First-principles data

crystal, space group, case, theory, remark, "Al-rich equilibrium activation enthalpy of diffusion via V_Al, with its most stable site as the zero of energy [eV]", "activation energy for Al-vacancy-mediated diffusion at equilibrium under Sc-rich conditions, referenced to the most stable site [eV]"
cubic scandium trialuminide, Pm-3m, "solute Bi atoms, rich limits from the elemental reference phases or the onset of spontaneous vacancy formation, neglecting secondary compound phases", PBEsol on r2SCAN geometries, the same calculation in r2SCAN missed its lab check, 2.16, 1.53